Q: What does r²SCAN give for Te on the As site in CuAu-I ordered InGaAs2 in No. 115 (In and Ga in alternate (001) planes (the real alloy is mostly random), charge +1, atom: As with 2 Ga at 2.48 Å and 2 In at 2.61 to 2.64 Å, 4.2 Å from the defect)?
A: The QTAIM atomic charge of As in the ground state is -0.69 e and the defect-induced change in the Bader charge on arsenic is 0.00 e.

Q: What does r²SCAN give for Cu on the Al site in aluminium arsenide (AlAs) (charge state -2)?
A: The mean QTAIM charge q(As) of 4 atoms 2.4 Å from the centre of the defect is -1.79 e and the mean QTAIM charge q(Al) of 11 atoms 4.0 Å from the centre of the defect is 2.01 e.